Calculated properties

Compound	Space group	System	Method	Result
Bi2Mg2Ca	No. 164	Sn on the Bi site, 1 in 12	PET-OMat-S (machine-learned potential)	substitution energy E_sub 0.56 eV
Zn3MgCdO5	No. 8	-	SevenNet-0 (machine-learned potential)	incompressibility 118 GPa
Ru2Y5	No. 15	(001) facet, 7.1 Å film	DFT-PBEsol	vacuum work function 3.30 eV
ZnCdSSe	No. 26	(010) facet, 14.1 Å film	DFT-PBEsol	electron affinity 4.28 eV